crystal	theory	remark	result
surface reaction SiH2F2_ads → SiHF2_ads + H_ads on C54-type TiSi2(131) terminated by both Si and Ti atoms (axis convention a < b < c)	harmonic transition-state theory on r2SCAN+rVV10//rev-vdW-DF2	the same calculation in rev-vdW-DF2 missed its lab check on barriers	log10 of the forward rate constant in s⁻¹ (200 °C) 13.0; log10 of the forward rate constant in s⁻¹ (300 °C) 13.1; log10 of the forward rate constant in s⁻¹ (400 °C) 13.1; log10 of the backward rate constant in s⁻¹ (300 °C, per site at unit coverages) 8.3; log10 of the reaction probability per collision from the gas (300 °C) 0.0
the reaction CCHCH2CHCCH2CH2CHO* → CCHCH2CCCH2CH2CHO* + H* on Ru(0001)	harmonic transition-state theory on optB88-vdW//rev-vdW-DF2	the same calculation in rev-vdW-DF2 missed its lab check on barriers	log10 of the forward rate constant in s⁻¹ (200 °C) 12.3; log10 of the forward rate constant in s⁻¹ (300 °C) 12.5; log10 of the forward rate constant in s⁻¹ (400 °C) 12.7; log10 of the backward rate constant in s⁻¹ (300 °C, per site at unit coverages) 5.5
the reaction Ir(CH2CHCH2)3* + O* → Ir(CH2CHCH2)2(CH2CHCH)* + OH* on Ir(211)	harmonic transition-state theory on optB88-vdW//rev-vdW-DF2	the same calculation in rev-vdW-DF2 missed its lab check on barriers	log10 of the forward rate constant in s⁻¹ (200 °C, per site at unit coverages) -7.1; log10 of the forward rate constant in s⁻¹ (300 °C, per site at unit coverages) -3.7; log10 of the forward rate constant in s⁻¹ (400 °C, per site at unit coverages) -1.4; log10 of the backward rate constant in s⁻¹ (300 °C, per site at unit coverages) -8.4
reaction MoI2* + H* → MoI* + HI* on the Mo(110) surface	harmonic transition-state theory on r2SCAN+rVV10//rev-vdW-DF2	the same calculation in rev-vdW-DF2 missed its lab check on barriers; a bond is so stretched that an adsorbate may be little more than its pieces; no saddle, and the path may rise further	log10 of the forward rate constant in s⁻¹ (200 °C, per site at unit coverages) -13.9; log10 of the forward rate constant in s⁻¹ (300 °C, per site at unit coverages) -9.0; log10 of the forward rate constant in s⁻¹ (400 °C, per site at unit coverages) -5.6